DFT results

## ferroelectric o-phase (Pca21) ZrO<sub>2</sub> (001) layer between two grounded W (110) contacts, 8 cation planes thick, bcc W strained to fit the film, abrupt single-domain model, polarization counted from cubic fluorite, with 1/2 F added for each outermost cation at its top interface, polarized toward the top interface, at the interface that the polarization points toward
r²SCAN+rVV10 results
remark: not checked against measurements
number of contacts per unit area between film Zr and electrode W atoms: 30.0 per nm²
shortest Zr(film)–W(electrode) distance: 2.86 angstrom
mean interfacial bond length between film Zr and electrode W: 3.47 angstrom